CaTi(SO4)3 (R3c) was studied in r²SCAN, where its density equals 2.52 g/cm³, its energy above competing phases equals -3 meV/atom and its cohesive energy equals 4.98 eV/atom.
Within r²SCAN, Ru₄Sr₄O₁₁ (Pm) is found to have a density of 6.36 g/cm³, an energy above competing phases of 103 meV/atom, a cohesive energy of 5.30 eV/atom and a states at Fermi level of 0.34 per eV per atom.
W₈ZnBa₇O₃₂ (P1) (without spin polarization) was studied in B3LYP, where its density equals 5.98 g/cm³.
Bi8Al7Cr(BO3)16 (P1) was studied in r²SCAN, where its density equals 4.46 g/cm³, its energy above competing phases equals 45 meV/atom and its cohesive energy equals 5.94 eV/atom.
Within r²SCAN, AuMn₃₁N₃₂ (I4/mmm) is found to have a density of 6.53 g/cm³, a cohesive energy of 4.51 eV/atom and a states at Fermi level of 0.326 per eV per atom.
Within r2SCAN+U, CrFeZnO₄ (Imma) is found to have a density of 5.34 g/cm³ and an energy above competing phases of 0 meV/atom.
In experiments on GaTe (C2/m), the density is 5.44 g/cm³ (monoclinic). Within r2SCAN+rVV10, monoclinic GaTe is found to have a density of 5.40 g/cm³, an energy above competing phases of -87 meV/atom and a cohesive energy of 3.17 eV/atom.
Within r²SCAN, NpNi2 (Fd-3m) is found to have a density of 13.18 g/cm³, an energy above competing phases of -35 meV/atom, a cohesive energy of 4.86 eV/atom and a states at Fermi level of 0.49 per eV per atom.
Fe₆ZnCdCa₈Si₁₆O₄₈ (C2) was studied in r2SCAN+U, where its density equals 3.74 g/cm³ and its energy above competing phases equals 5 meV/atom.
In experiments on BP (F-43m), the density is 2.97 g/cm³ (cubic, theoretical density) and the cohesive energy is 984 kJ/mol (heats of formation). zinc-blende BP (F4̄3m) was studied in r²SCAN, where its density equals 2.97 g/cm³, its energy above competing phases equals -294 meV/atom and its cohesive energy equals 5.27 eV/atom.
Experiment gives BaGeO3 (hexagonal) a density of 4.73 g/cm³. Within r²SCAN, pseudowollastonite-type BaGeO₃ (C2/c) is found to have a density of 4.68 g/cm³, an energy above competing phases of -32 meV/atom and a cohesive energy of 5.39 eV/atom.
Sn₂CuCoZr₂ (P4̄m2) was studied in GGA-PBEsol, where its density equals 7.93 g/cm³ and its energy above competing phases equals -59 meV/atom.